Computed values

BiTeF [P6_3mc, hexagonal] ((0001) plane strained biaxially by -1%) was studied in r²SCAN, where its strain along the (0001) plane normal equals 1.265 %.